4H-carborundum (space group P63mc, #186), Ti(Si)–C(i) complex, 4H host, defect with charge -2 and Cs point-group symmetry; PBEsol at r2SCAN's lattice; length of the defect's C-C bond: 1.455 angstrom